Calculated properties

Crystal & Symmetry & System & Method & Remark & Formation enthalpy [eV] \\
\hline
monoclinic As5Ga4In2Sb & C2 & neutral As vacancy (site 2 of 3), 24-atom cell, chemical potentials of the pure elements & PET-MAD-S 1.6 (machine-learned potential) & - & 2.91 \\
Hf2WIrO8 & Cmmm & neutral O interstitial, 24-atom cell, from the pure elements & DFT (r2SCAN) & doubtful & -0.76 \\
NiAg2Al4 & I4mm & neutral Al vacancy (next to 4 Ni), 35-atom cell, from the pure elements & MACE-MPA-0 (machine-learned potential) & - & 1.16 \\
tetragonal AgCa2Ge4Pt3 & P-4m2 & neutral Pt vacancy (5-fold site), 30-atom cell, chemical potentials of the pure elements & hybrid DFT (HSE06) & doubtful: it includes the strain energy of another functional's geometry & 2.37 \\
monoclinic AsGa2In2Sb3 & Pm & neutral Sb antisite on the Ga site (next to 4 Sb), 32-atom cell, chemical potentials of the pure elements & MACE-MPA-0 (machine-learned potential) & - & 1.16 \\
rhombohedral GeSi11 & R3 & neutral Si vacancy (site 3 of 7), Si-rich environment, 48 atoms per supercell & r²SCAN+rVV10 & - & 3.92 \\
trigonal AgAuIn3PdY3 & P3 & neutral N interstitial defect, 27-atom cell, chemical potentials of the pure elements & hybrid DFT (HSE06) & doubtful: it includes the strain energy of another functional's geometry & 0.15 \\
CdHg6ZnSe8 & P-42m & neutral Se-on-Hg antisite (site 3 of 3), 32-atom cell, from the pure elements & DFT-PBEsol & - & 1.71 \\
NbW3S2Se6 & Imm2 & neutral Se-on-S antisite, 24-atom cell, from the pure elements & DFT (LDA) & doubtful: it includes the strain energy of another functional's geometry & 0.51 \\
monoclinic Mg5O8Zn3 & P2/m & neutral O vacancy (site 2 of 4), 32-atom cell, chemical potentials of the pure elements & DFT-PBEsol & - & 5.26 \\
Y4Al2O9 & P21/c & neutral Y vacancy (site 4 of 4), 60-atom cell, from the pure elements & DFT-PBEsol & - & 14.41 \\
In4GaP2As3 & P1 & neutral P vacancy (next to 1 Ga and 3 In), 30-atom cell, from the pure elements & DFT (r2SCAN) & - & 2.96 \\